[r²SCAN] Lu2Co3Ru3B4 (space group Cmmm) (remark: doubtful: the cell and its end members may not have kept one structure): energy of mixing from LuCo3B2 and LuRu3B2 in the P6/mmm structure = 29.01 meV/atom